1. Rb$_2$CdNiF$_6$ in Fm$\bar{3}$m, #225: DD-PBE0 (remark: not the ground state) calculated widest gap near the Fermi level 7.717 eV, calculated gap between filled and empty levels 7.717 eV, largest spin moment on one atom 1.829 μB